r2SCAN gives Mg6ZnIn3 (P21/m) a calculated band-gap energy of 0.00 eV.

HSE06 gives In3AlSb4 (#215) a calculated band-gap energy of 0.84 eV.